We ran PBEsol on Sn3Ge3N8 (space group Pm) and found that its m_e* is 0.17 m₀.

When Mg4SSeTe2 (space group Pm) (at 1.5 GPa) is calculated with PBE, the m_e* is 0.21 m₀.

When BaSnGe3O9 (space group P-6c2) ((10-10) biaxial strain, ε = +2.4%) is calculated with PBEsol, the m_e* is 0.37 m₀.

When WCrO6 (space group Pm) is calculated with PBE+D3(BJ), the m_e* is 1.73 m₀.

Measurements on unstrained SnSe2 (trigonal, P-3m1) find an electron mass of 0.4 m_e. When 1T-SnSe2 (sheared by +1.8% between the [1-100] and [0001] axes) is calculated with rev-vdW-DF2 (remark: doubtful: the gap is so narrow that the bands may be inverted), the m_e* is 0.26 m₀.

When Mg3Zn2S5 (space group Immm) is calculated with PBEsol (remark: doubtful), the m_e* is 0.34 m₀.

We ran PBE on Al4P2AsSb (space group R3m) and found that its m_e* is 0.34 m₀.

When Hf2ZrGeSi2N8 (space group C2) is calculated with vdW-DF-cx (remark: doubtful: the differences between the cells may be largely numerical noise or rounding), the m_e* is 0.63 m₀.

We ran LDA on ScIn4GaN6 (space group P3m1) and found that its m_e* is 0.11 m₀.

We ran PBE on LiGaS2 (space group Pca2_1) and found that its m_e* is 0.38 m₀.

We ran PBEsol+D3(BJ) on KMgF3 fluoroperovskite and found that its m_e* is 0.51 m₀.

We ran r2SCAN on KAg2Cl3 (space group Immm) and found that its m_e* is 0.35 m₀.